Formula & Symmetry & System & Functional & Remark & Result \\
\hline
MgZnSi2P4 & No. 82 & gold replacing magnesium (Au_Mg), 1 in 5 & PBEsol & doubtful & net spin moment of the cell 0.330 μB; largest spin moment on one atom 0.047 μB \\
Na2Li2HfO4 & No. 12 & - & vdW-DF2 & - & computed smallest direct gap 3.338 eV \\
La5CoAu2 & No. 55 & - & MACE-MPA-0 (machine-learned potential) & doubtful: it relaxed to a cell whose proportions differ from the given one's by over 8% & volume 29.5 Å³ per atom \\
perovskite GdInO3 (100) & - & 8.8 Å film & PBEsol & - & net magnetic moment 1.40 μB per atom \\
Ti2Pt2GaSb (110) & No. 122 & 10.7 Å film & LAK & - & electron affinity 4.18 eV \\
CdIn2GeO6 & No. 146 & neutral cadmium vacancy (V_Cd), 40-atom cell & r2SCAN & - & net spin moment of the cell 2 μB; largest spin moment on one atom 0.319 μB \\
CaRu2CP (100) & No. 63 & 5.7 Å film & PBEsol & - & density of states within about 0.2 eV of the Fermi level 0.705 states/eV per atom \\
Ca3Cu7MgZn & No. 160 & - & HSE06 & - & volume 17.8 Å³ per atom \\
RbO8 & No. 123 & - & rVV10 & - & density of states within about 0.4 eV of the Fermi level 0.443 states/eV per atom \\
Na2BaSiSe4 & I-42m & neutral Se-on-Si antisite, 32-atom cell, from the pure elements & PBEsol & - & formation energy 2.92 eV \\
AcOCl & No. 129 & neutral actinium vacancy (V_Ac), 24-atom cell & PBEsol & - & net spin moment of the cell 3 μB; largest spin moment on one atom 0.394 μB \\
FeAlO4 & No. 109 & neutral aluminum vacancy (V_Al), 36-atom cell & WC & not the ground state; doubtful: the moment doesn't fit the electron count, so bands are partly filled on this k-mesh & net spin moment of the cell 16.75 μB; largest spin moment on one atom 2.118 μB \\